The H interstitial next to O-site C in ordered Hf0.5Zr0.5O2 (space group Pc, monoclinic) (polar orthorhombic phase, alternating Hf/Zr (001) layers, charge state +3, O site coordinated by 2 Zr (2.04–2.16 Å) and 1 Hf (2.13 Å)) was studied in DFT (r2SCAN) (remark: such values missed their lab check, which had only other elements), where its initial-state Zr 3d core-level binding energy shift relative to the pristine crystal for an atom 2.3 Å from the defect center equals 0.93 eV, its initial-state Hf 4f core-level binding energy shift relative to the pristine crystal for an atom 2.5 Å from the defect center equals 0.08 eV, its initial-state Zr 3d core-level binding energy shift relative to the pristine crystal for an atom 2.8 Å from the defect center equals 0.36 eV, its initial-state Zr 3d core-level binding energy shift relative to the pristine crystal for an atom 3.1 Å from the defect center equals 0.49 eV, its initial-state Hf 4f core-level binding energy shift relative to the pristine crystal for an atom 3.1 Å from the defect center equals 0.50 eV and its initial-state Zr 3d core-level binding energy shift relative to the pristine crystal for an atom 3.2 Å from the defect center equals 0.61 eV.